Calculated properties

1. otherwise H-terminated Si(001)-(2×1) with rebonded SB steps, reaction GeCl2(g) → GeCl2* (addition to dangling bonds; the Ge atom bridges the two sites) at the two atoms of the upper terrace's last dimer (bare Si and bare Si), surface supercell of 4.73 nm²: transition-state theory on HSE06-D3(BJ)//r²SCAN+rVV10 with a ωB97M-V cluster correction (remark: r2SCAN+rVV10 missed its lab check on barriers; a lower path may exist) log10 of the rate constant in s⁻¹ from the adsorbed state at 400 °C 9.9, log10 of the rate constant in s⁻¹ from the adsorbed state at 600 °C 10.5, log10 of the rate constant in s⁻¹ from the adsorbed state at 800 °C 10.9, log10 of the rate constant in s⁻¹ from the adsorbed state at 1000 °C 11.2
2. otherwise H-covered Si(001)-2×1, reaction SiH2Cl2(g) → SiH2Cl* + Cl* (dissociative adsorption; SiH2Cl goes to the C atom and Cl to the Si atom) at the two atoms of one dimer (bare Si and bare C), 2.36 nm² cell: transition-state theory on ωB97M-V//r²SCAN+rVV10 (remark: r2SCAN+rVV10 missed its lab check on barriers) log10 of the rate constant in s⁻¹ from the adsorbed state at 800 °C 11.6, log10 of the rate constant in s⁻¹ from the adsorbed state at 1000 °C 11.7
3. H-covered Si(001)-2×1, with its top two layers of Ge, reaction H* + H* → H2(g) (recombinative desorption; both atoms leave one Ge atom) with both atoms from the first of two neighbouring top atoms that aren't dimerised (GeH-H and GeH-H), 2.36 nm² cell: transition-state theory on RPBE//r²SCAN+rVV10 (remark: r2SCAN+rVV10 missed its lab check on barriers) log k (base 10, s⁻¹), 400 °C 2.5, log k (base 10, s⁻¹), 600 °C 5.1, log k (base 10, s⁻¹), 800 °C 6.7, log k (base 10, s⁻¹), 1000 °C 7.8
4. Rh(111) bearing 1.0 terrace Br per nm², etch step *Rh + *Br → RhBr(g) (the Rh is an adatom, and takes Br from the terrace), cell area 0.99 nm²: transition-state theory on RPBE//r²SCAN+rVV10 (remark: not checked against measurements; its electronic state is in doubt; r2SCAN+rVV10's magnetism here may be an artefact; the products lie above the transition state) log10(k [s⁻¹]) from the initial minimum at 25 °C 10.4, log10(k [s⁻¹]) from the initial minimum at 250 °C 11.4, log10(k [s⁻¹]) from the initial minimum at 600 °C 11.9
5. clean Si(001)-2×1, with one Ga atom just under the site, reaction SiH4(g) → SiH3* + H* (dissociative adsorption) at the two atoms of one dimer (bare Si and bare Si), 2.36 nm² cell: transition-state theory on rev-vdW-DF2//r²SCAN+rVV10 (remark: r2SCAN+rVV10 missed its lab check on barriers) log10 of the rate constant in s⁻¹ from the adsorbed state at 800 °C 10.2
6. La2O3 (0001) (hexagonal, hydroxylated, 10.0 OH/nm²), reaction O-H* + AlMe2Cl → O-AlMeCl* + CH4 (first ligand exchange), surface supercell of 1.20 nm²: transition-state theory on rev-vdW-DF2//r²SCAN+rVV10 (remark: r2SCAN+rVV10 missed its lab check on barriers; a higher saddle may lie on the way; a lower path may exist) log10 of the rate constant in s⁻¹ from the adsorbed state at 100 °C 0.7, log10 of the rate constant in s⁻¹ from the adsorbed state at 200 °C 3.1, log10 of the rate constant in s⁻¹ from the adsorbed state at 300 °C 4.7, log10 of the rate constant in s⁻¹ from the adsorbed state at 400 °C 5.8
7. bare AlN(10-10) surface, reaction Mg (adatom) + Al (top layer) → Mg (top layer) + Al (adatom) (an adatom's exchange into the top layer), surface supercell of 1.23 nm²: transition-state theory on RPBE//r²SCAN+rVV10 (remark: not checked against measurements) log10(k/s⁻¹) from an intermediate at 1100 °C 7.5, log10(k/s⁻¹) from an intermediate at 1350 °C 8.3, log10(k/s⁻¹) from an intermediate at 1600 °C 9.0
8. clean Al0.25Ga0.75N(10-10), reaction NH3(g) → NH2* + H* (dissociative adsorption; NH2 goes to the Ga atom and H to the N atom) at two bonded surface atoms (bare Ga and bare N), 1.29 nm² cell: transition-state theory on ωB97M-V//r²SCAN+rVV10 (remark: r2SCAN+rVV10 missed its lab check on barriers; one random arrangement of the alloy; the adsorbed state is at another site) log10 of the rate constant in s⁻¹ from the adsorbed state at 700 °C 7.5, log10 of the rate constant in s⁻¹ from the adsorbed state at 900 °C 8.5, log10 of the rate constant in s⁻¹ from the adsorbed state at 1100 °C 9.2
9. α-cristobalite SiO2(101) with 4.9 Si-H per nm², etch step (*O)3SiH + HF(g) + HF(g) → (*O)2SiHF + *OH + HF(g) (HF breaking the Si-O back bond, with a second HF as the proton's relay), in-plane cell area of 1.63 nm²: transition-state theory on HSE06-D3(BJ)//r²SCAN+rVV10 with a ωB97M-V cluster correction (remark: r2SCAN+rVV10 missed its lab check on barriers) log10 of the rate constant in s⁻¹ for reaction from the adsorbed state at 25 °C -3.4, log10 of the rate constant in s⁻¹ for reaction from the adsorbed state at 250 °C 2.8, log10 of the rate constant in s⁻¹ for reaction from the adsorbed state at 600 °C 6.0
10. Ge(100)-(2×1) with 0.5 ML OH and 0.5 ML H, one of each per dimer, every OH on the same side of the dimer row, reaction O-H* + GaMe3 → O-GaMe2* + CH4 (first ligand exchange), surface supercell of 1.28 nm²: transition-state theory on ωB97M-V//r²SCAN+rVV10 with a CCSD(T) cluster correction (remark: r2SCAN+rVV10 missed its lab check on barriers) log10 of the rate constant in s⁻¹ from the adsorbed state at 400 °C 4.4
11. β-Si3N4(0001) with 6.0 NH2 and 6.0 NH per nm², reaction N-H* + SiH3(NMe2) → N-SiH3* + HNMe2 (first ligand exchange), 1.50 nm² cell: transition-state theory on HSE06-D3(BJ)//r²SCAN+rVV10 with a CCSD(T) cluster correction (remark: r2SCAN+rVV10 missed its lab check on barriers) log10 of the rate constant (s⁻¹) for reaction from the adsorbed state at 300 °C 1.6, log10 of the rate constant (s⁻¹) for reaction from the adsorbed state at 400 °C 3.1
12. Si0.75Ge0.25(001)-2×1 with H surface coverage, in-plane lattice constant fixed to that of Si (ε = −1.0%), reaction H* + H* → H2(g) (recombinative desorption) at neighbouring atoms of two dimers in one row (Ge-H and Ge-H), surface supercell of 2.36 nm²: transition-state theory on r²SCAN+rVV10 (remark: this method missed its lab check on barriers; one random arrangement of the alloy) log k (base 10, s⁻¹), 400 °C 1.9, log k (base 10, s⁻¹), 600 °C 4.8, log k (base 10, s⁻¹), 800 °C 6.7, log k (base 10, s⁻¹), 1000 °C 7.9